CsRbCd2F6 (space group #225), [111] axis strained uniaxially by +2%; mBJ; effective mass of electrons 0.55 mₑ
NaSb (space group P21/c), -0.8% biaxial strain in the (100) plane; DFT-PBEsol; effective mass of electrons 0.24 mₑ
HfSiO4 (space group #164), under an applied pressure of 2 GPa; DFT-PBEsol; effective mass of electrons 0.96 mₑ
Y2InN3 (space group #71); DFT-PBE; effective mass of electrons 0.38 mₑ